Computed values

Cu2InBS4 (I-4) by r2SCAN → volume 17 Å³ per atom
Mg16TiAl12 (I-43m) by r2SCAN → volume 19 Å³ per atom